DFT results

V10TaZr (space group No. 12) / HSE06 hybrid DFT / density of states within about 0.4 eV of the Fermi level: 1.242 states/eV per atom